When CoRuNi4Cu6 [Cm, #8] is calculated with GGA-PBEsol, the mean distance from Ru to its 12 nearest neighbours is 2.508 Å and the mean distance from Co to its 12 nearest neighbours is 2.501 Å.
We ran r²SCAN on OsRuRh8 [P2/m, #10] and found that its mean distance from Ru to its 12 nearest neighbours is 2.676 Å and its mean distance from Os to its 12 nearest neighbours is 2.674 Å.
We ran r²SCAN on Ir12NiRu3 [Immm, #71] and found that its mean distance from Ru to its 12 nearest neighbours is 2.702 Å.